Calculated properties

Task: estimate the r2SCAN with HSE06 band edges result for substitutional hafnium on the zinc site in zincite (zinc oxide) (with the pure elements as reservoirs) (remark: not checked against measurements).
Answer: formation energy with the Fermi level at midgap -5.59 eV and defect charge state q (EF at midgap) 2 e

Q: What does rev-vdW-DF2 with HSE06 band edges give for substitutional silicon on the oxygen site in trigonal yttrium oxyfluoride (with the pure elements as reservoirs) (remark: an unsure finite-size correction; not checked against measurements)?
A: The formation energy with the Fermi level at midgap is 8.78 eV and the defect charge state q (EF at midgap) is 6 e.

Task: estimate the r2SCAN with HSE06 band edges result for substitutional arsenic on the phosphorus site in B3 aluminum phosphide (with the pure elements as reservoirs) (remark: not checked against measurements).
Answer: formation energy with the Fermi level at midgap 0.29 eV and defect charge state q (EF at midgap) 0.00 e

Task: estimate the r2SCAN with HSE06 band edges result for substitutional zirconium on the zinc site in zinc-blende ZnSe (space group #216) (with the pure elements as reservoirs) (remark: not checked against measurements).
Answer: formation energy with the Fermi level at midgap -0.02 eV and defect charge state q (EF at midgap) 2 e

Q: What does rev-vdW-DF2 with HSE06 band edges give for substitutional silicon on the oxygen site in ceria (CeO₂) (space group #225) (with the pure elements as reservoirs) (remark: an unsure finite-size correction; not checked against measurements)?
A: The formation energy with the Fermi level at midgap is -0.30 eV and the defect charge state q (EF at midgap) is 6 e.

Task: estimate the rev-vdW-DF2 with HSE06 band edges result for an interstitial carbon atom in paratellurite (tellurium dioxide) (with the pure elements as reservoirs) (remark: a lower state may be missing; not checked against measurements).
Answer: formation energy with the Fermi level at midgap 1.65 eV and defect charge state q (EF at midgap) 2 e

Task: estimate the HSE06 hybrid DFT result for substitutional phosphorus on the zirconium site in ordered Hf₀.₅Zr₀.₅O₂ (space group #65) (with the pure elements as reservoirs) (remark: a hybrid suits this metal reservoir poorly; not checked against measurements).
Answer: formation energy with the Fermi level at midgap 6.35 eV, defect charge state q (EF at midgap) 1 e, formation energy in the +1 charge state with the Fermi level at the valence band maximum 3.69 eV and formation energy in the -1 charge state with the Fermi level at the valence band maximum 10.88 eV

Task: estimate the r2SCAN with HSE06 band edges result for substitutional indium on the lead site in Pb₂ZrTiO₆ (PZT 50/50) (space group #160) (on the 3a site with 9 O neighbours at a mean 2.77 Å, with the pure elements as reservoirs) (remark: not checked against measurements).
Answer: formation energy with the Fermi level at midgap 0.42 eV and defect charge state q (EF at midgap) 1 e

Q: What does r2SCAN with HSE06 band edges give for substitutional cerium on the silicon site in zinc-blende Ge₀.₅Si₀.₅ (with the pure elements as reservoirs) (remark: not converged with the cell's size; not checked against measurements)?
A: The formation energy with the Fermi level at midgap is 1.98 eV and the defect charge state q (EF at midgap) is 1 e.

Q: What does rev-vdW-DF2 with HSE06 band edges give for substitutional molybdenum on the tungsten site in WO₃ (tungsten trioxide) (space group #14) (with the pure elements as reservoirs) (remark: not checked against measurements)?
A: The formation energy with the Fermi level at midgap is 0.98 eV and the defect charge state q (EF at midgap) is 0.00 e.

Q: What does rev-vdW-DF2 with HSE06 band edges give for substitutional fluorine on the oxygen site in zeta-niobium pentoxide (on the 8f site with 2 Nb neighbours at a mean 1.94 Å, with the pure elements as reservoirs) (remark: not checked against measurements)?
A: The formation energy with the Fermi level at midgap is -1.67 eV and the defect charge state q (EF at midgap) is 1 e.

Q: What does rev-vdW-DF2 with HSE06 band edges give for Si on La's site in hexagonal La2O3 (space group P-3m1) (with the pure elements as reservoirs) (remark: not checked against measurements)?
A: The formation energy with the Fermi level at midgap is 2.12 eV and the defect charge state q (EF at midgap) is 1 e.

Q: What does rev-vdW-DF2 with HSE06 band edges give for substitutional boron on the lithium site in rhombohedral lithium niobate (space group #161) (with the pure elements as reservoirs) (remark: not checked against measurements)?
A: The formation energy with the Fermi level at midgap is -0.39 eV and the defect charge state q (EF at midgap) is 2 e.

Q: What does r2SCAN with HSE06 band edges give for substitutional cobalt on the magnesium site in normal spinel magnesium aluminate (with the pure elements as reservoirs) (remark: not checked against measurements)?
A: The formation energy with the Fermi level at midgap is 3.63 eV and the defect charge state q (EF at midgap) is 0.00 e.

Q: What does HSE06 hybrid DFT give for P on Sb's site in rhombohedral Sb2Te3 (space group R-3m) (with the pure elements as reservoirs) (remark: an unsure finite-size correction; not checked against measurements)?
A: The formation energy with the Fermi level at midgap is 0.88 eV, the defect charge state q (EF at midgap) is 0.00 e and the formation energy in the 0 charge state with the Fermi level at the valence band maximum is 0.88 eV.

Task: estimate the r2SCAN with HSE06 band edges result for substitutional carbon on the phosphorus site in cubic gallium phosphide (with the pure elements as reservoirs) (remark: not checked against measurements).
Answer: formation energy with the Fermi level at midgap 2.25 eV and defect charge state q (EF at midgap) -1 e